Simulation summary

InVP2Br2 (P-6m2) by vdW-DF-cx → formation energy -0.50 eV/atom